Computed values

HSE06 (on a learned potential's structures, which DFT didn't relax again where its forces were small, with any size correction from that potential's own relaxations, and in HSE06's lattice) predicts that Pr2Si2O7 (space group P21/c) (ion: Cu, by: interstitial, directions: 3) (remark: here with no correction for the supercell's size) has a migration barrier for interstitial Cu in all three directions, by HSE06 of 1.6 eV. HSE06 (on a learned potential's structures, which DFT didn't relax again where its forces were small, with any size correction from that potential's own relaxations, and in HSE06's lattice) predicts that Ba2CoSi2O7 (space group P-421m, #113) (ion: Cu, by: interstitial, directions: 3) (remark: here with no correction for the supercell's size) has a migration barrier for interstitial Cu in all three directions, by HSE06 of 0.59 eV.